DFT results

Within RPBE on r2SCAN geometries, interstitial vanadium diffusion in tetragonal Ti₂CN (I4₁/amd, No. 141) (alloy with an ordered atomic arrangement) (remark: not checked against measurements) is found to have a diffusion barrier along [100] of 0.64 eV, a 3D migration barrier of 0.97 eV and a highest saddle-point energy along the V diffusion path relative to bulk V of 7.63 eV.

N replacing O near the interface of an amorphous Al₂O₃ layer on amorphous InGaZnO₄ (1.8 Å from interface 2 in a-InGaZnO₄, coordinated by 2 In and 2 Zn) was studied in r2SCAN (remark: one site in one model; includes a wider rearrangement of the stack; not converged with the cell's size; the same calculation in HSE06 missed its lab check), where its U_eff = E(q+1) + E(q−1) − 2E(q) at q = +1 equals -0.12 eV.

Within r2SCAN, boundary diffusion of the substitutional-Zn/Ru-site-vacancy pair along the Σ3 (112) symmetric tilt boundary with [11̄0] tilt axis in CsCl-type RuAl (remark: not checked against measurements) is found to have a diffusion barrier along [11̄0] of 2.46 eV.

Within PBEsol ΔSCF on r2SCAN+rVV10 geometries, a C atom (in C3H9OSi; bonded to 3 H and C) of the adsorbed product of the step O-H* + SiHMe(OEt)2 → O-SiHMe(OEt)* + EtOH on non-crystalline SiO₂ carrying 4.1 OH per nm² of surface (0.69 nm⁻² coverage) (remark: its lab check passed, but had no case like this; one small patch, and a learned potential made the glass; the surface is metastable, as it has a lower form; the product may have lower forms) is found to have an E_B(C 1s) (adsorbate-free surface E_vac = 0, calibrated to one experimental line) of 290.42 eV.

N on Si's site next to S on Si's site in diamond cubic Si (Fd-3m) (in its lowest form at each charge) was studied in HSE06, where its change in defect formation energy at -1.5% volumetric strain under hydrostatic deformation, charge state 0 equals -214 meV, its change in defect formation energy at +1.5% volumetric strain under hydrostatic deformation, charge state 0 equals 201 meV, its formation enthalpy change of the defect in charge state 0 with uniaxial loading along [110] to -1% strain, preferred orientation equals -169 meV and its formation enthalpy change of the defect in charge state 0 with uniaxial loading along [110] to +1% strain, preferred orientation equals 3 meV.

Within PBEsol, perovskite SrZrO₃:Mg,La (1 Mg_Zr + 2 La_Sr per 8 f.u.) (most favorable arrangement found, cell and ions relaxed, space group P1, referred to pseudo-cubic axes a ≤ b ≤ c) (remark: the same calculation in PBEsol on the r2SCAN+rVV10 structure missed its lab check) is found to have an optical dielectric constant ε_opt (E ∥ a) of 4.62, a high-frequency dielectric constant along b of 4.69 and a cc component of the high-frequency dielectric tensor ε_∞ of 4.68.

Within ωB97M-V/SMD//B3LYP-D4, the cleavage of the Si-N bond in Si(OH)₂F-NHSiH₃ (Si3N4 cluster model) by aqueous HF in the presence of H₃PO₄ (associative reaction path, 1 M etchant as a preformed complex, 3 added explicit waters) (remark: this method missed its lab check) is found to have a reactant complex (RC) electronic energy relative to infinitely separated reactants of -47.5 kJ mol⁻¹, an electronic energy change from the separated reactants to the first transition state (forming the Si-O bond) of -32.8 kJ mol⁻¹, an electronic energy of adduct IM1 with respect to the separated reactants of -69.0 kJ mol⁻¹, an electronic energy of transition state 2 with respect to the isolated reactants, Si-F formation and H transfer of -33.3 kJ mol⁻¹, a ΔE_elec of INT2 (adduct) vs. separated reactants of -89.7 kJ mol⁻¹ and an electronic energy ΔE of the third TS (rupture of the Si–O bond) measured from the isolated reactants of -72.7 kJ mol⁻¹.

Within PBEsol, Ta diffusion along the Σ13 (31-40)[0001] symmetric tilt grain boundary in hcp Ru (remark: the same calculation in r2SCAN missed its lab check) is found to have an E_m of the Ta–vacancy complex on Ru sites, ∥ [0001] of 1.94 eV and an E_m of the Ta–vacancy complex on Ru sites, ∥ [57̄20] of 2.25 eV.

Within r2SCAN+rVV10, one Hf atom on free-standing monolayer 1H-MoSe2 with O in place of one Se of the upper face (where it lands from above) is found to have a q_Bader(Hf) of 1.63 e, a site-projected moment of Hf (Hirshfeld scheme) of 0.42 μB, a net spin magnetization of 2 μB, a d_min(Hf–O) of 1.88 Å, a d_min(Hf–Se) of 2.62 Å and a d_min(Hf–Mo) of 2.63 Å.

Within PBEsol on HSE06 geometries, interstitial H (charge -1; 1.5 Å into the amorphous SiO2 from the interface; nearest its centre are H at 0.0 Å, Si at 1.5 Å and O at 2.4 Å) in a stack of a-HfO₂/a-SiO₂ stack (remark: atoms' shifts narrowly missed their lab check; one small model of the interface) is found to have an initial-state shift in the 2p binding energy of one silicon atom caused by the defect centered 1.5 Å away of -1.09 eV, a defect-induced ΔE_B(O 1s) (initial state, one atom 2.4 Å from the defect center, lower of 2 distinct values there) of -2.15 eV, an initial-state O 1s BE shift due to the defect for the atom with the higher of 2 distinct values 2.4 Å from its center of -0.65 eV, an initial-state shift in the 1s binding energy of one oxygen atom caused by the defect centered 2.5 Å away of -0.38 eV, an initial-state shift in the 2p binding energy of one silicon atom caused by the defect centered 2.5 Å away of -0.85 eV and a defect-induced ΔE_B(O 1s) (initial state, one atom 2.6 Å from the defect center, lower of 2 distinct values there) of -0.60 eV.

Within harmonic transition-state theory on RPBE//rev-vdW-DF2, the reaction of adsorbed Hf(NH₃)Br₄ to give adsorbed Hf(HBr)(NH₂)Br₃ on a slab of HfN(100) terminated by Hf/N is found to have a log10 k_fwd (s⁻¹) at 200 °C of -2.5, a log10 k_fwd (s⁻¹) at 300 °C of 0.2, a log10 k_fwd (s⁻¹) at 400 °C of 2.1 and a log10 k_r (s⁻¹) for the reverse reaction at 300 °C of 11.7.

Within r2SCAN on HSE06 geometries, a H–In defect pair (Hᵢ–In_Sn) in rutile tin dioxide (charge +1, spin 1/2, about C1 symmetry, nucleus: Sn with 6 O at 2.04 to 2.09 Å, 4.91 Å from the atom with the most spin) (remark: the isotropic part lacks core polarization) is found to have an a_iso(¹¹⁹Sn) of 25.5 MHz and an anisotropic ¹¹⁹Sn hyperfine coupling constant b (A∥ = a + 2b) of -0.48 MHz.

Te-site-doped 2H-MoTe₂ (P63/mmc) with an atomic ratio F/(Te + F) of 2.08% (5.4×10²⁰ cm⁻³) (bulk layered crystal, periodic array of neutral dopants, at the undoped r2SCAN+rVV10 lattice, site symmetry m) was studied in r2SCAN+rVV10 (remark: not checked against measurements; another form is close in energy, and other methods may prefer it), where its average relative lattice constant change expected on relaxing the supercell equals -0.147 %, its relative change in lattice parameter c on relaxing the cell equals 0.094 %, its fractional change in lattice spacing normal to c if the supercell were relaxed equals -0.268 %, its ratio of linear lattice strain to dopant concentration, ε/N equals -2.72 Å3 and its calculated bandgap shift caused solely by the dopants' lattice strain equals 0.012 eV.

Within HSE06 ΔSCF on r2SCAN geometries, a Ga atom (with a share of the trapped electrons; neighbours O at 1.88, 1.93 and 2.01 Å; nearest metal Zn at 2.54 Å; 1.52 Å from the defect) at an O vacancy (charge 0; the missing O was bonded to 1 In, 2 Ga and 1 Zn; nearest metals Ga at 1.5 Å, Zn at 1.8 Å, In at 2.3 Å, Ga at 2.8 Å and Zn at 3.1 Å) in amorphous In-Ga-Zn oxide (In:Ga:Zn = 1:4:1) (remark: not checked against measurements; a learned potential made the glass) is found to have a ΔE_B(Ga 2p) with respect to the pristine-film Ga average of -0.52 eV.

Substitutional La on the Hf site (LaHf) in orthorhombic hafnia (HfO₂) (Pca2₁, No. 29) (charge +2, spin 3/2, about C1 symmetry, nucleus: O with 3 Hf at 2.08 to 2.30 Å and 1 O at 2.26 Å, 2.79 Å from the atom with the most spin) was studied in HSE06 (remark: a lower, rearranged state exists; the ground state is unsure; the defect's images may have set the spin's place; the electron may be partly the host's own), where its Fermi contact hyperfine coupling a_iso of ¹⁷O equals -17.9 MHz, its axial component of the ¹⁷O hyperfine tensor, (A∥ − A_iso)/2 equals -26.1 MHz, its ¹⁷O nuclear quadrupole coupling e²Qq/h equals -8.06 MHz, its EFG asymmetry parameter η equals 0.26, its net spin within the atom's Voronoi cell equals 0.489 electrons and its atomic s spin population ρ_s (PAW sphere) equals 0.010 electrons.

Within r2SCAN-D4/SMD//B3LYP-D4, aqueous silicon–hydrogen bond oxidation in the SiH(SiH₃)(OH)–H cluster model of Si with peracetic acid as the oxidizing agent (3 extra explicit H2O, [etchant] = 1 M, one-step oxidation, not the lowest path found) (remark: this method missed its lab check) is found to have a ΔG‡ at 25 °C (maximum rise in G from the reactants or any prior minimum) of 66.3 kJ mol⁻¹.

the reaction Ir(acac)(CO)2(g) + B2H6(g) → Ir(s) + 3/2 C2H4(g) + 4 CO(g) + 1/2 H2(g) + 2 BH3(g) (acac: acetylacetonate) was studied in optB88-vdW//rev-vdW-DF2 (remark: this method missed its lab check, putting depositions too far uphill), where its ΔE_el for the reaction equals 6.62 eV, its free energy change of the reaction at 200 °C, 1 bar of each gas equals 1.65 eV, its free energy change of the reaction at 300 °C, 1 bar of each gas equals 0.75 eV and its free energy change of the reaction at 400 °C, 1 bar of each gas equals -0.15 eV.

Within HSE06, Au on Si's site in zinc-blende SiGe (F-43m) (an ordered alloy, charge +1, spin 1, about C1 symmetry, nucleus: Si with 4 Ge at 2.38 to 2.41 Å, 3.96 Å from the atom with the most spin, mean of 2 alike) (remark: the ground state is unsure; the isotropic part lacks core polarization) is found to have a ²⁹Si Fermi contact term of -4.82 MHz and an anisotropic ²⁹Si hyperfine constant b (A∥ = a + 2b) of -2.20 MHz.

the vapor-phase protolysis MoO₂F₂ + (CH₃)₃CNH₂ -> MoO₂((CH₃)₃CNH)F + HF was studied in ωB97X-D3(BJ), where its reacting Mo-F bond length in reactant 1 equals 1.84 Å, its Mayer's bond order for the reacting molybdenum-fluorine bond in the first-listed reactant equals 0.82, its first reactant's Hirshfeld charge on molybdenum equals 1.10 e, its length of the reacting H–N bond in the second reactant equals 1.02 Å and its Mayer bond order (MBO) of the reactive H–N bond in the second reactant equals 0.99.

An In atom (bonded to 5 O; 3.75 Å from the defect) at interstitial H (charge -1; as a hydroxyl; nearest metals Ga at 2.7 Å, Ga at 2.7 Å, In at 2.8 Å, In at 2.8 Å and Ga at 3.2 Å) in indium gallium oxide (amorphous, 3 In per 1 Ga) was studied in r2SCAN (remark: such values missed their lab check, which had only other elements; a learned potential made the glass; metals trap two of the electrons, and in HSE06 such forms are almost never as stable as charge +1; includes a lasting rearrangement of the glass; the sign means little, as η is near 1), where its nuclear quadrupole interaction constant C_Q(¹¹⁵In) equals 276 MHz and its EFG asymmetry parameter η equals 0.98.

Within HSE06, substitutional Ba on the La site (BaLa) in hexagonal lanthana (remark: r2SCAN misplaces the host's 4f levels; the carriers may be the host's own; a charge may not be stable; the host's gap may be too narrow; not checked against measurements) is found to have a charge-state transition level (+/2+) referenced to the VBM of 0.36 eV and a charge-state transition level (+/2+) under the CBM of 4.88 eV.

the reaction of H₃O⁺(aq) with the SiO₂ model cluster Si(OSiH₃)(OH)₂-OSiH₃ that hydrolyzes the Si–O bond (+1 explicit H2O, [etchant] = 1 M, associative route) was studied in PBE0-D3(BJ)/SMD//B3LYP-D4 (remark: this method missed its lab check; with so few waters the barrier may be far off), where its ΔG‡ at 25 °C (maximum rise in G from the reactants or any prior minimum) equals 81.9 kJ mol⁻¹ and its log10 of the per-bond transition state theory rate in s⁻¹ at 25 °C in 1 M etchant equals -1.6.

O interstitial in amorphous In₂O₃ (mean value over the sites) was studied in HISS (remark: a learned potential made the glass; not checked against measurements, and a related check on crystals missed), where its charge-state transition level (2−/0) under the CBM equals 1.01 eV.

diffusion of the interstitial C along the Σ5 (310)[001] symmetric tilt grain boundary in θ-CuAl2 was studied in PBEsol (remark: not checked against measurements; some host atoms leave their sites in the lowest form), where its point-defect segregation energy from bulk CuAl₂ (negative if exothermic) equals -0.28 eV.

A Zn atom (with a share of the trapped electrons; neighbours O at 1.94, 1.96 and 2.06 Å; nearest metal In at 2.65 Å; 4.12 Å from the defect) at interstitial H (charge -1; as a hydroxyl; nearest metals In at 2.5 Å, In at 2.6 Å, In at 2.6 Å, In at 2.8 Å and In at 2.9 Å) in amorphous In-Zn oxide (In:Zn = 5:1) was studied in r2SCAN (remark: a learned potential made the glass; it may ionize in a larger cell; metals trap two of the electrons, and in HSE06 such forms are almost never as stable as charge +1), where its sphere-projected s population difference for the same atom (defective minus defect-free) equals 0.04.

the product adduct in the gas-phase ligand-exchange reaction of BBr₂CH₃ with Al(CH₃)₃ to give BBr(CH₃)₂ and Al(CH₃)₂Br (S = 0) was studied in ωB97X-D3(BJ), where its entropy with respect to the infinitely separated reactants (298 K, 1 bar) equals -187.9 J/(mol K), its length of the additional B-H bond between the two reactants equals 2.25 Å, its B-H MBO (additional reactant–reactant bond) equals 0.13, its length of the additional Br-Al bond between the two reactants equals 2.44 Å, its Br-Al MBO (additional reactant–reactant bond) equals 0.63 and its Hirshfeld partial charge summed over the first reactant's atoms equals 0.02 e.

Within ωB97M-V/SMD//B3LYP-D4, OH⁻-induced splitting of the B–O bond in the borosilicate glass model B(OH)₂-OSi(OH)₃ under aqueous conditions (+1 explicit H2O, [etchant] = 1 M, associative route) (remark: this method missed its lab check; the change with temperature is unreliable; with so few waters the barrier may be far off) is found to have a ΔG‡ at 80 °C (maximum rise in G from the reactants or any prior minimum) of 47.5 kJ mol⁻¹ and a log10 of the per-bond transition state theory rate in s⁻¹ at 80 °C in 1 M etchant of 5.8.

Within HSE06, a Mo interstitial defect (Moᵢ) in zircon (ZrSiO₄) (remark: a lower state may be missing; this method missed its lab check on levels) is found to have an emission FWHM at 300 K for electron capture in charge state +3 of 0.68 eV.

Within r2SCAN, an O atom (neighbours Ga at 1.85 Å (which has 3 O), Ga at 1.86 Å (6 O), Zn at 1.99 Å (4 O); 3.16 Å from the defect) at an O vacancy holding one H (charge -1; as H on metal; the missing O was bonded to 2 Ga and 1 Zn; nearest metals Ga at 1.5 Å, Ga at 1.5 Å, Zn at 2.0 Å, Zn at 3.8 Å and In at 3.8 Å) in glassy InGaZnO₄ (remark: not checked against measurements; a learned potential made the glass; metals trap two of the electrons, and in HSE06 such forms are almost never as stable as charge +1; without the cell's charged background, about 0.2 eV higher per unit of positive charge; with the core hole its sign may differ) is found to have an initial-state oxygen 1s core-electron binding energy minus its mean value in the film without defects of -0.34 eV and an initial-state contribution to the O 1s binding energy shift, referenced to the same atom with no defect present of -0.38 eV.

Within ωB97X-D3(BJ), the product adduct in the gas-phase ligand-exchange reaction of GeH₄ with Al(CH₃)₂Cl to give GeH₃Cl and AlH(CH₃)₂ (S = 0) is found to have a r(Ge–H) of the scissile bond of 2.87 Å, a Mayer bond order of the Ge–H bond broken in the reaction of 0.05, a r(Al–Cl) of the scissile bond of 2.53 Å, a Mayer bond order of the Al–Cl bond broken in the reaction of 0.33, a Ge–Cl separation for the bond created by the reaction of 2.20 Å and a MBO(Ge–Cl) for the bond formed during the reaction of 0.84.

Within PBEsol on HSE06 geometries, interstitial H (charge -1; 0.5 Å into the amorphous SiO2 from the interface at the C face (000-1) of 4H-SiC; nearest its centre are H at 0.0 Å, O at 1.0 Å and C at 1.6 Å) in a stack of nitrided SiO₂ on the 4H-SiC{0001} faces (remark: atoms' shifts narrowly missed their lab check; one small model of the interface; its carriers may lie in a trap of the stack's own; the H stays a proton, with its electrons on the stack's own atoms) is found to have an initial-state shift in the 1s binding energy of one oxygen atom caused by the defect centered 1.0 Å away of -2.32 eV, an initial-state shift in the 1s binding energy of one carbon atom caused by the defect centered 1.6 Å away of -3.36 eV, an initial-state shift in the 2p binding energy of one silicon atom caused by the defect centered 2.1 Å away of -1.00 eV, an initial-state shift in the 2p binding energy of one silicon atom caused by the defect centered 2.4 Å away of -0.61 eV, an initial-state shift in the 2p binding energy of one silicon atom caused by the defect centered 2.6 Å away of -0.73 eV and an initial-state shift in the 1s binding energy of one oxygen atom caused by the defect centered 2.8 Å away of -0.59 eV.

an unsupported 6-cation-layer (100) slab cleaved from ferroelectric o-Hf₀.₅Zr₀.₅O₂ (Pca21) (polar c axis, layer-by-layer Hf/Zr ordering, 1 adsorbed HF per face per 26 Å² surface unit cell) was studied in LDA on r2SCAN+rVV10 geometries (remark: not checked against measurements; the bare film is only metastable), where its E_ads per HF on the clean slab (negative if exothermic) equals -2.788 eV.